Computed values

Calculations on Mn2CoSn (F-43m) (P = 15 GPa) with DFT (PBEsol) yield a mean density of states in a window of roughly ±0.2 eV centred on EF of 0.965 states/eV per atom, a mean magnitude of the group velocity on the Fermi surface of 1.061 10⁵ m/s, a spin polarization near the Fermi level of 95.23 % and a largest single-site spin moment (m_max) of 2.632 μ_B.
With HSE06 hybrid DFT, we obtain for FeCo3Si2 (C2/m) (P = 2.5 GPa) (remark: doubtful) a mean density of states in a window of roughly ±0.2 eV centred on EF of 0.094 states/eV per atom, a spin polarization near the Fermi level of 100 % and a largest single-site spin moment (m_max) of 3.315 μ_B.
With DFT (PBEsol), we obtain for Ta5NbC2As2 (Amm2) (remark: doubtful) a mean density of states in a window of roughly ±0.2 eV centred on EF of 0.484 states/eV per atom.
With DFT (PBEsol), we obtain for Ni5Si (C2/m) a mean density of states in a window of roughly ±0.2 eV centred on EF of 1.281 states/eV per atom, a spin polarization near the Fermi level of -10.68 % and a largest single-site spin moment (m_max) of 0.086 μ_B.
Calculations on Zn2GaMg (Pmma) (+1% [001] uniaxial strain) with HSE12s+SOC yield a mean density of states in a window of roughly ±0.2 eV centred on EF of 0.273 states/eV per atom.
Calculations on Cu3Ti-type Cu3Sn (applied [100]–[010] shear of +2.4%) with r2SCAN meta-GGA yield a mean density of states in a window of roughly ±0.2 eV centred on EF of 0.258 states/eV per atom, an energy relative to the unstrained structure of 1.675 meV atom⁻¹ and a tangential stress of 1.536 GPa.
Calculations on MoCo3 (P4/mmm) with vdW-DF2 yield a mean density of states in a window of roughly ±0.2 eV centred on EF of 1.204 states/eV per atom, a spin polarization near the Fermi level of -42.38 % and a largest single-site spin moment (m_max) of 1.718 μ_B.
With DFT (PBEsol), we obtain for DyAgCu4 (F-43m) ((111) plane strained biaxially by -1%) (remark: doubtful) a mean density of states in a window of roughly ±0.2 eV centred on EF of 1.435 states/eV per atom and a spin polarization near the Fermi level of -61.81 %.
Calculations on MgNbRh2 (Fm-3m) with MN15-L yield a mean density of states in a window of roughly ±0.2 eV centred on EF of 0.795 states/eV per atom and a mean magnitude of the group velocity on the Fermi surface of 2.809 10⁵ m/s.
Calculations on IrPtPdSi3 (P4mm) (P = 20 GPa) with DFT-LDA yield a mean density of states in a window of roughly ±0.2 eV centred on EF of 0.504 states/eV per atom.
Calculations on face-centered cubic elemental rhodium with DFT-LDA yield a mean density of states in a window of roughly ±0.2 eV centred on EF of 1.327 states/eV per atom and a mean magnitude of the group velocity on the Fermi surface of 6.064 10⁵ m/s.
With r2SCAN+SOC, we obtain for Nb6CuAsP (P-6) ((0001) plane strained biaxially by -1.2%) a mean density of states in a window of roughly ±0.2 eV centred on EF of 0.820 states/eV per atom, an energy relative to the unstrained structure of 3.537 meV atom⁻¹ and a mean in-plane stress σ∥ (positive = tensile) of -2.949 GPa.